First-principles data

compound & system & theory & remark & quadrupole coupling C_Q of ¹¹⁵In [MHz] & field-gradient asymmetry η \\
\hline
amorphous InGaZnO4 cooled from the melt at 270 K/ps & In atom (bonded to 5 O; 3.67 Å from the defect) at interstitial H (charge -1; as H on metal; nearest metals Zn at 1.7 Å, In at 1.8 Å, Zn at 2.9 Å, Ga at 3.2 Å and In at 3.4 Å) & r2SCAN & such values missed their lab check, which had only other elements; a learned potential made the glass; usually not the lowest form at this charge; includes a lasting rearrangement of the glass & 277 & 0.82 \\